formula, system, functional, remark, gain of s electrons in the atom's sphere (relative to the same atom without the defect)
amorphous In-Ga oxide (In:Ga = 1:5), "In atom (with a share of the trapped electrons; neighbours O at 2.14, 2.31, 2.38, 2.38 and 2.39 Å; nearest metal Ga at 2.66 Å; 1.99 Å from the defect) at an O vacancy (charge 0; the missing O was bonded to 1 In and 2 Ga; nearest metals Ga at 1.4 Å, In at 2.0 Å, Ga at 2.7 Å, Ga at 2.9 Å and Ga at 3.3 Å)", r2SCAN, a learned potential made the glass, 0.13
a-InGaO (In:Ga = 1:2), "Ga atom (with a share of the trapped electrons; neighbours O at 1.90, 1.93 and 1.94 Å; nearest metal Ga at 2.62 Å; 1.71 Å from the defect) at an O vacancy with one H 2.3 Å away (charge -1; as H on metal; the missing O was bonded to 1 In and 3 Ga; the metals nearest to the vacant site are Ga at 1.6 Å, Ga at 1.7 Å, Ga at 2.3 Å, In at 2.7 Å and Ga at 3.3 Å)", r2SCAN, "a learned potential made the glass; metals trap two of the electrons, and in HSE06 such forms are almost never as stable as charge +1", 0.12
amorphous Ga-Zn oxide (Ga:Zn = 1:1), "Ga atom (with a share of the trapped electrons; neighbours O at 1.87, 1.93 and 2.02 Å; nearest metal Zn at 2.50 Å; 1.72 Å from the defect) at an O vacancy holding one H (charge -1; as H on metal; the missing O was bonded to 2 Ga and 1 Zn; nearest metals Zn at 1.7 Å, Ga at 1.7 Å, Ga at 2.1 Å, Zn at 3.4 Å and Ga at 3.5 Å)", r2SCAN, a learned potential made the glass; metals trap two of the electrons, 0.17